Within BEEF-vdW, Bi at the Si position (BiSi) in orthorhombic Mg$_{2}$GeSiN$_{4}$ (space group Pmn2$_{1}$) (1-in-4 replacement) is found to have a total magnetization of the cell of 0.999 μB and a maximum atom-resolved spin moment of 0.211 μB. Within PBEsol, a film with its surfaces parallel to the (11$\bar{2}$0) planes of Ni$_{2}$Ga$_{2}$Al (roughly 8 angstroms thick, using the ordered phase's crystallographic axes, outermost aluminum atoms replaced by indium) is found to have an electron work function of 4.60 eV. Al3As2Sb (space group P63mc) was studied in GW (G₀W₀@r2SCAN), where its computed VBM–CBM gap equals 1.46 eV. Within r2SCAN, trigonal Rb$_{2}$LiCoCl$_{6}$(11$\bar{2}$0) (space group P$\bar{3}$m1) (film 10.3 angstroms in thickness) is found to have an E$_{vac}$ − E$_{VBM}$ of 6.45 eV.